Simulation summary

B3LYP run on Cs2MgGe3Se8 in P212121, on the r2SCAN+rVV10 structure (remark: it relaxed far from the starting structure) finished: calculated energy gap = 2.8 eV [observed: band gap 2.04 eV (orthorhombic)]